DFT results

SnAgY, slab cut parallel to the (10-10) plane, around 8 angstroms thick, outermost silver swapped out for cadmium | r²SCAN | work function 4.64 eV
ferroelectric lithium niobate (R3c, rhombohedral), H_Li, 1 of 14 replaced | r²SCAN | substitution energy E_sub 2.49 eV
InNi2U2 (P4/mbm, tetragonal), Al_In, 1 of 6 replaced | BEEF-vdW (remark: doubtful: the average over energy may be far from the value at the Fermi level itself, and can even change the other way) | spin polarization ratio near the Fermi energy 61.01 %
Sn2Ni4Sr4SiGe5 (Cm, monoclinic) | GGA-PBEsol | E_form -0.54 eV atom⁻¹
Zr2Se3Te, V_Se^0 (site 3 of 3) in a sheet, vs. pure elements, 24 atoms/cell | DFT-LDA (remark: doubtful: it includes the strain energy of another functional's geometry) | defect formation energy 2.53 eV
Os2PuSi2 (I4/mmm, tetragonal) | r²SCAN | volume 17.0 Å³ per atom
InNb3 (P4/mmm, tetragonal), (110) face, slab thickness = 12.0 Å | HSE (remark: doubtful: it includes the strain energy of another functional's geometry) | surface energy σ 2.02 J/m^2
Zr3V2C5 (C2/m), neutral Zr-on-V antisite, 30-atom cell, from the pure elements | GGA-PBEsol | defect formation energy -0.94 eV
monoclinic Pt3Si | GGA-PBEsol | volume 14.6 Å³ per atom
CdMg5S6 (C2/m, monoclinic), (010) face, slab thickness = 16.6 Å | DFT-LDA | electron affinity 3.84 eV
Ti5Hf3Si8 (Pm, monoclinic), V_Ti^0 (site 4 of 5), supercell of 32 atoms | r²SCAN | mean density of states in a window of roughly ±0.4 eV centred on E_F 0.412 states/eV per atom
petedunnite (CaZnSi2O6) (C2/c), Ge substituting for Si, 1 in 8 | HSE | calculated widest band gap in the vicinity of the Fermi level 5.860 eV | calculated energy separation between the highest filled and lowest empty states 5.860 eV
MgGa2Al2 (I4/mmm), neutral Al-on-Mg antisite, 45-atom cell | r²SCAN | average outward displacement of the defect's nearest neighbors -0.006 Å | largest displacement magnitude among host-lattice atoms 0.015 Å
Ir5Ta (Cmmm, orthorhombic), (100) face, slab thickness = 5.8 Å | HSE12s | work function 5.11 eV
Al3Ti4 (P63/m, hexagonal) | r²SCAN | volume 16.3 Å³ per atom
Sn2ZnHgSb4 (I-4, tetragonal), Al_Sn (site 2 of 2), 1 of 8 replaced | GGA-PBEsol | substitution energy E_sub -0.12 eV
IrYSi3 (I4mm, tetragonal), (100) face, slab thickness = 6.2 Å | DFT-LDA | calculated E_gap 0.00 eV
AlNiSc (P31m, trigonal) | r²SCAN | mean density of states in a window of roughly ±0.4 eV centred on E_F 0.674 states/eV per atom
Ti2WSiC4 (Pm, monoclinic), Si_i^0, supercell of 32 atoms | AM05 | mean density of states in a window of roughly ±0.4 eV centred on E_F 0.374 states/eV per atom
Ba2CuO3 (Immm), Y substituting for Ba, 25% Y | HSE | mean density of states in a window of roughly ±0.4 eV centred on E_F 0.196 states/eV per atom
Li2TlBiCl6 (R-3) | HSE | calculated widest band gap in the vicinity of the Fermi level 4.250 eV | calculated energy separation between the highest filled and lowest empty states 4.250 eV
CuIrRu, slab cut parallel to the (101) plane, around 10 angstroms thick, outermost copper swapped out for silver | v2-sregTM | mean density of states in a window of roughly ±0.2 eV centred on E_F 0.961 states/eV per atom
Mo2IrNiGe2 (P-4m2), (001) surface, 12.6 Å film | HSEsol | mean density of states in a window of roughly ±0.2 eV centred on E_F 0.372 states/eV per atom | spin polarization ratio near the Fermi energy 2.97 % | largest on-site spin moment 1.132 Bohr magnetons
Zr4RhCo (I422), neutral H interstitial, 24-atom cell | HSE | mean density of states in a window of roughly ±0.4 eV centred on E_F 0.823 states/eV per atom